First-principles data

Within DFT-r2SCAN, Ca2MgZn16 [R3m] is found to have a bare intraband plasma frequency ħω_p of 4.88 eV, a lowest bare plasma energy over all polarisations of 4.76 eV, a lowest plasmon energy ħω_pl of 11.80 eV, a −ε1/ε2 at 633 nm of 0.39, an αs (opaque sample) of 27 % and a visible transmittance T_vis at a film thickness of 10 nm of 13 %.
Ir2In2B [Immm, no. 71] was studied in DFT-r2SCAN, where its theoretical E_gap with SO coupling equals 0.00 eV.
SnBi3 [R-3m, no. 166] was studied in r²SCAN+rVV10, where its V/N equals 33.4 Å3/atom.
Within DFT-r2SCAN, MgPtZn2 [Pmmn] is found to have a resistivity–mean free path product along the worst axis of 14.2 ×10⁻¹⁶ Ω m².
Within DFT-r2SCAN, NdAu2Ge2 [I4/mmm] is found to have an ε2^inter(0.5 eV) of 18, an ε2^inter(0.75 eV) of 25, an ε2^inter(1 eV) of 30, an ε2^inter(1.25 eV) of 26, an ε2^inter(1.5 eV) of 22 and an ε2^inter(2 eV) of 16.
CrRh12Ir3 [P4/mmm, no. 123] was studied in DFT-r2SCAN, where its mean atoms-in-molecules (AIM) basin volume for Cr equals 9.7 Å3, its mean atoms-in-molecules (AIM) basin volume for Rh equals 13.7 Å3 and its mean atoms-in-molecules (AIM) basin volume for Ir equals 15.3 Å3.
TaMn4Al [F-43m, no. 216] was studied in DFT-r2SCAN, where its CIELAB lightness L* equals 82, its CIE a* equals 1, its CIELAB b* equals 2 and its chroma (C*ab) equals 3.
Within r²SCAN+rVV10, LaPdBi2 [P4/nmm, no. 129] is found to have a modulus of the palladium nuclear quadrupole coupling e²Qq/h of 42.5 MHz and a highest-frequency Pd NQR line of 12.8 MHz.
Within DFT-r2SCAN, Tl2MgSnO6 [R3, no. 146] is found to have a Sn 5p orbital occupancy per atom of 0.9, a centroid of the occupied Sn 5p PDOS (E_VBM = 0) of -3.47 eV, an O 2p orbital occupancy per atom of 5.0 and a centroid of the occupied O 2p PDOS (E_VBM = 0) of -1.90 eV.
Within r²SCAN+rVV10, Pd3V2S8 [P-3m1, no. 164] is found to have an energy separation between the two highest valence bands of 0.02 eV.
Within r²SCAN+U, CoRhAsO6 [P-31c, no. 163] is found to have a minimum arsenic–oxygen bond distance d_min of 1.84 Å, a minimum rhodium–oxygen bond distance d_min of 1.95 Å and a minimum cobalt–oxygen bond distance d_min of 2.09 Å.
Within DFT-r2SCAN, Rb2SrZn2O4 [C2/m, no. 12] is found to have a minimum zinc–oxygen bond distance d_min of 1.90 Å, a minimum strontium–oxygen bond distance d_min of 2.48 Å and a minimum rubidium–oxygen bond distance d_min of 3.02 Å.
Within DFT-r2SCAN, CuAuZn5 [Imma, no. 74] is found to have a CIELAB lightness L* of 87, a CIE a* of -2, a CIELAB b* of 1 and a chroma (C*ab) of 2.
Pu3O4Te [P4/mmm, no. 123] was studied in DFT-r2SCAN, where its minimum plutonium–oxygen bond distance d_min equals 2.28 Å and its minimum plutonium–tellurium bond distance d_min equals 3.44 Å.
SrAgGa6 [P4/mmm, no. 123] was studied in DFT-r2SCAN, where its Fermi-level density of states equals 0.26 per eV per atom.
121Sb Mössbauer spectroscopy of La2Rh3IrSb4 [P-4m2, no. 115] was studied in DFT-r2SCAN, where its site-averaged isomer shift δIS (rel. to InSb) equals 1.82 mm/s.
V4Mo3Ru [P4/mmm, no. 123] was studied in DFT-r2SCAN, where its bulk modulus K equals 249 GPa.
CaCo2Ga2 [P4/nmm, no. 129] was studied in DFT-r2SCAN, where its Fermi-level density of states equals 0.52 per eV per atom.
Cu2Cd3Cl8 [C2/m] was studied in r²SCAN + spin-orbit coupling, where its valence-band spin-splitting energy equals 0.00 meV, its VB spin-splitting coefficient α equals 0.00 eV Å, its energy separation of the spin-split conduction bands equals 0.00 meV and its conduction-band spin-splitting coefficient α equals 0.00 eV Å.
Within DFT-r2SCAN, PdSe [P42/m, no. 84] is found to have a Fermi-level density of states of 0.050 per eV per atom.
Within r²SCAN+rVV10, Ba2AuPaS5 [Cmc21, no. 36] is found to have a minimum gold–sulfur bond distance d_min of 2.41 Å, a minimum protactinium–sulfur bond distance d_min of 2.57 Å and a minimum barium–sulfur bond distance d_min of 3.02 Å.
Sc5InGa3 [P63/mcm] was studied in DFT-r2SCAN, where its intraband plasma frequency equals 2.00 eV, its root-mean-square Fermi velocity equals 2.15 ×10⁵ m/s, its product of resistivity and mean free path equals 29.7 ×10⁻¹⁶ Ω m², its minimum plasma energy ħω_p equals 1.77 eV, its largest intraband plasma frequency equals 2.39 eV and its product of bulk resistivity and mean free path (ρ0λ) along the optimal axis equals 20.5 ×10⁻¹⁶ Ω m².
CaNi2(P2O7)2 [P1, no. 1] was studied in r²SCAN+U, where its mean Bader effective charge QB of Ca equals 1.68 e, its mean Bader effective charge QB of Ni equals 1.49 e, its mean Bader effective charge QB of P equals 3.88 e and its mean Bader effective charge QB of O equals -1.44 e.
Mg2Ni3Ga [P63/mmc, no. 194] was studied in DFT-r2SCAN, where its main component Vzz of the EFG tensor at Mg equals -0.62 ×10²¹ V/m², its EFG asymmetry parameter η at the Mg site equals 0.00, its modulus of the magnesium nuclear quadrupole coupling e²Qq/h equals 2.99 MHz, its highest-frequency Mg NQR line equals 0.896 MHz, its main component Vzz of the EFG tensor at Ni equals -4.14 ×10²¹ V/m² and its EFG asymmetry parameter η at the Ni site equals 0.52.